Calculated properties

Measurements on unstrained Bi2Te3 (R-3m) find a hole mass of 0.2 m_e (300 K). PBE+D3(BJ) gives Bi2Te3 in R-3m ((0001) plane strained biaxially by +0.75%) (remark: doubtful: the gap is so narrow that the bands may be inverted) a hole mass (harmonic mean over directions) of 0.062 m_e.
r²SCAN gives CdAl2O4 in Fd-3m (at the lattice parameters of CdGa2O4) (remark: doubtful) a hole mass (harmonic mean over directions) of 0.771 m_e.
r²SCAN gives alpha-B6O (-4.5% uniaxial strain parallel to [0001]) a hole mass (harmonic mean over directions) of 0.470 m_e, an energy relative to the unstrained cell of 23.68 meV/atom and a uniaxial stress, positive in tension of -23.20 GPa.
PBEsol predicts that MgIn2TiS6 in R3 has a hole mass (harmonic mean over directions) of 2.216 m_e.
WC gives La2CrO6 in I-42m ((001) plane strained biaxially by -0.5%) (remark: doubtful) a hole mass (harmonic mean over directions) of 2.353 m_e.
GLLB-SC predicts that Ga3AlAs4 in P3m1 has a hole mass (harmonic mean over directions) of 0.170 m_e.
LDA+U gives Ba2CaTi3O9 in P-3m1 (at the lattice parameters of Ba2SrTi3O9) (remark: doubtful) a hole mass (harmonic mean over directions) of 1.148 m_e.
r2SCAN+rVV10 predicts that CdZrO2Br2 in P4mm (at p = 1 GPa) (remark: doubtful) has a hole mass (harmonic mean over directions) of 1.559 m_e.
PBEsol gives alpha-Ag3VO4 (-2.25% biaxial (001) strain at constant perpendicular cell length) a hole mass (harmonic mean over directions) of 1.035 m_e, an energy relative to the unstrained cell of 6.492 meV/atom and a mean in-plane stress, positive in tension of -3.595 GPa.
PBEsol+U gives rhombohedral BiFeO3 in R3c (at 15 GPa) (remark: doubtful) a hole mass (harmonic mean over directions) of 1.362 m_e.
revPBE+D3 predicts that Mg2SnGeO6 in R3 (+2% uniaxial strain parallel to [11-20]) (remark: doubtful) has a hole mass (harmonic mean over directions) of 1.957 m_e.
GLLB-SC predicts that SnS2 in I4/m has a hole mass (harmonic mean over directions) of 0.854 m_e.
mBJ gives InYAl2N4 in Pm a hole mass (harmonic mean over directions) of 1.443 m_e.
PBEsol gives LiInSe2 in I4/mcm a hole mass (harmonic mean over directions) of 0.544 m_e.
PBEsol predicts that Sc2In3AlN6 in Pm (+2% uniaxial strain parallel to [100]) (remark: doubtful) has a hole mass (harmonic mean over directions) of 0.524 m_e.
PBEsol gives SnSiO4 in I-4 (remark: doubtful) a hole mass (harmonic mean over directions) of 4.403 m_e.
GLLB-SC gives TaNbV2O10 in Pm ((100) plane strained biaxially by +1%) a hole mass (harmonic mean over directions) of 4.841 m_e.
r2SCAN+D3(BJ) predicts that TiSO5 in Pnma (remark: doubtful) has a hole mass (harmonic mean over directions) of 1.685 m_e.
PBEsol predicts that Mg3CdO4 in C2/m has a hole mass (harmonic mean over directions) of 1.176 m_e.
PBE predicts that Ta2O5 in Cmmm has a hole mass (harmonic mean over directions) of 2.232 m_e.
LAK predicts that Ge5Si3 in R3m (+0.75% uniaxial strain parallel to [0001]) has a hole mass (harmonic mean over directions) of 0.138 m_e.
PBE+D3(BJ) gives In3GaSe3S in P3m1 ((0001) plane strained biaxially by -1%) a hole mass (harmonic mean over directions) of 0.197 m_e, an energy relative to the unstrained cell of 1.519 meV/atom and a mean in-plane stress, positive in tension of -0.883 GPa.
PBEsol predicts that orthorhombic LaTaO4 (+3% [100]/[010] shear strain) (remark: doubtful) has a hole mass (harmonic mean over directions) of 2.407 m_e.
PBE predicts that Mg5S4Se in R3m has a hole mass (harmonic mean over directions) of 0.719 m_e.